1. triply charged cation [Mo(H2O)6]³⁺ in water, six-coordinate octahedral, total spin 3/2: ωB97M-V/SMD//B3LYP-D4 with no outer waters Wiberg bond order from Mo to water 0.38